Simulation summary

We ran HSE06 hybrid DFT on a neutral vacant Au site in LaHfAu$_2$Ga$_2$ (Amm2, #38) (24-atom simulation cell) (remark: doubtful: the average over energy may be far from the value at the Fermi level itself, and can even change the other way) and found that its density of states within about 0.4 eV of the Fermi level is 0.535 states/eV per atom.

We ran HSE12s on a neutral Ta-on-Pd antisite in Ta2PdSe6 (C2/m) (45-atom cell) and found that its density of states within about 0.4 eV of the Fermi level is 0.168 states/eV per atom.

We ran DFT-LDA on ScHf$_3$Al$_8$ (P3m1, #156) and found that its density of states within about 0.4 eV of the Fermi level is 0.426 states/eV per atom.

We ran r2SCAN meta-GGA on an In-for-Ag substitution in AgCu$_2$ (Fd$\bar{3}$m, #227) (1 out of 8) and found that its density of states within about 0.4 eV of the Fermi level is 0.313 states/eV per atom.

We ran HSE06 hybrid DFT on a Sr-for-Ba substitution in BaPtZn (P6$_3$/mmc, #194) (1 out of 8) (remark: doubtful) and found that its density of states within about 0.4 eV of the Fermi level is 0.316 states/eV per atom.

We ran HSE03 on a Cu-for-Co substitution (next to 12 Co) in IrCo$_7$ (Fm$\bar{3}$m, #225) (1 out of 28) and found that its density of states within about 0.4 eV of the Fermi level is 0.284 states/eV per atom, its spin polarisation near the Fermi level is -43.64 %, its net spin moment of the cell is 57.71 μB and its largest spin moment on one atom is 2.101 μB.

When Ta substituting for Sc in Sc2Si3 (Fdd2) (1 in 12) is calculated with r2SCAN+SOC, the density of states within about 0.4 eV of the Fermi level is 0.358 states/eV per atom.

When a neutral vacant O site (site 7 of 8) in CaLa$_3$Fe$_4$O$_{12}$ (Pm, #6) (40-atom simulation cell) is calculated with GGA-PBEsol, the density of states within about 0.4 eV of the Fermi level is 0.439 states/eV per atom, the spin polarisation near the Fermi level is -63.86 %, the net spin moment of the cell is 25.37 μB and the largest spin moment on one atom is 3.166 μB.

When a Sb-for-As substitution in Al$_2$PAs (R$\bar{3}$m, #166) (doped with 12.5% antimony) is calculated with MS-PBEl, the density of states within about 0.4 eV of the Fermi level is 0.293 states/eV per atom.

We ran r2SCAN-L on a neutral Sc-on-Mg antisite defect (site 1 of 2) in Mg$_3$Sc$_4$Hf (P4/mmm, #123) (32-atom simulation cell) and found that its density of states within about 0.4 eV of the Fermi level is 1.155 states/eV per atom.

We ran HSE06 hybrid DFT on Sr$_2$Ga$_2$Al (C2/m, #12) and found that its density of states within about 0.4 eV of the Fermi level is 0.394 states/eV per atom.

When Mn2Co21B6 (Fm-3m) is calculated with r2SCAN meta-GGA, the density of states within about 0.4 eV of the Fermi level is 0.928 states/eV per atom, the spin polarisation near the Fermi level is -53.66 % and the largest spin moment on one atom is 3.547 μB.

We ran HSE06 hybrid DFT on Ti$_3$NbC$_2$N$_2$ (R3m, #160) and found that its density of states within about 0.4 eV of the Fermi level is 0.284 states/eV per atom.

We ran HSE06 hybrid DFT on a Zr-for-Ba substitution (7-fold site) in Ba$_3$Zn$_3$Ga (P$\bar{1}$, #2) (1 out of 12) (remark: doubtful: this method may have relaxed the cell to another structure than the given one) and found that its density of states within about 0.4 eV of the Fermi level is 0.670 states/eV per atom.

We ran HSE06 hybrid DFT on Ca$_2$Ag$_3$Ga$_4$Al (P$\bar{4}$m2, #115) and found that its density of states within about 0.4 eV of the Fermi level is 0.355 states/eV per atom.

When SnGe8C (Cm) is calculated with r2SCAN+rVV10+SOC, the density of states within about 0.4 eV of the Fermi level is 0.103 states/eV per atom.